{"formula": "tetragonal BaAgGaGe2", "sg": "I-4m2, No. 119", "case": "Pb_Ga, 1 out of 5", "xc": "r2SCAN", "substitution energy [eV]": 0.53}
{"formula": "Cs2NaVF6", "sg": "R-3m", "xc": "r2SCAN", "lattice constant a [Å]": 6.261, "lattice constant c [Å]": 30.31, "lab value": "a = 6.267, c = 30.4 Å (12L elpasolite, Cs2NaCrF6 type)"}
{"formula": "trigonal K2Pb2AsSb", "sg": "P3m1, No. 156", "case": "Sb_Pb[0] (next to 3 Sb), 24-atom supercell, referenced to the pure elements", "xc": "MACE-MPA-0 (machine-learned potential)", "formation energy [eV]": 0.09}
{"formula": "orthorhombic TaNb2Ru5", "sg": "Pbam, No. 55", "case": "(100) surface plane, 13.5 Å slab", "xc": "HSE06", "work function [eV]": 4.12}
{"formula": "SrCuZn2Ga", "sg": "Imm2", "case": "(100) surface, 8.5 Å film", "xc": "HSE06", "theoretical band gap [eV]": 0.00}
{"formula": "In3GaTeSe3", "sg": "Pm", "xc": "r2SCAN+D3(BJ)", "volume [Å³ per atom]": 29.9}
{"formula": "ScZrZn2", "sg": "Cmcm", "case": "(010) surface, 4.7 Å film", "xc": "r2SCAN", "density of states within about 0.2 eV of the Fermi level [states/eV per atom]": 1.297}
{"formula": "monoclinic PdAuBi4", "sg": "P21/c, No. 14", "case": "(010) surface plane, 6.8 Å slab", "xc": "r2SCAN+SOC", "work function [eV]": 4.14}